DFT results

PBEsol predicts that Cl2 F3 K5 (space group R-3m) (3 GPa) has a harmonic mean of the directional hole effective masses of 1.996 m0.
PBE predicts that Al2 I2 P2 Zn1 (space group C2) ((001) in-plane biaxial strain of -1%) has a harmonic mean of the directional hole effective masses of 0.730 m0, a strain energy Es of 1.407 meV per atom and an average in-plane stress (σxx + σyy)/2 (tensile > 0) of -0.769 GPa.